First-principles data

| compound | space group | case | method | remark | result |
|---|---|---|---|---|---|
| (110) SrInP surface | P4/nmm, No. 129 | t_film = 9.1 Å | HSE12 | doubtful | DOS near EF (about ±0.2 eV) 0.177 states/eV per atom |
| TiNiCuAl | F-43m, No. 216 | - | LDA | - | DOS near EF (about ±0.2 eV) 0.514 states/eV per atom; Fermi velocity averaged over the Fermi surface 3.135 10⁵ m/s |
| LiSr4Fe3O12 | Im-3m | neutral Sr vacancy, 40-atom cell | r2SCAN | - | DOS near EF (about ±0.4 eV) 0.463 states/eV per atom; M_tot per cell 22.87 Bohr magnetons; largest atomic spin magnetic moment 2.505 Bohr magnetons |
| Ba₃MnN₃ | P6₃/m, No. 176 | - | PBEsol+DMFT | - | maximum dynamically screened moment of a d shell in the paramagnetic state 1.351 Bohr magnetons; maximum instantaneous local moment of a d shell 2.115 Bohr magnetons; quasiparticle mass renormalization 2.539 |
| Ti₆Pt₇Al₁₆ | Fm-3m, No. 225 | - | r2SCAN+SOC | doubtful: it includes the strain energy of another functional's geometry | heat of formation -0.88 eV atom⁻¹ |
| WPt₂Si₃ | Pmc2₁, No. 26 | - | MS0 | - | DOS near EF (about ±0.4 eV) 0.189 states/eV per atom |
| Y₃Ir₂In₄ | P-6, No. 174 | neutral yttrium-site vacancy, 27-atom simulation cell | r2SCAN | - | DOS near EF (about ±0.4 eV) 0.591 states/eV per atom |
| Sc₄As₃Te | Cmmm, No. 65 | - | r2SCAN | - | a-axis lattice constant 7.909 Å; unit cell dimension b 11.15 Å; lattice parameter c 3.932 Å |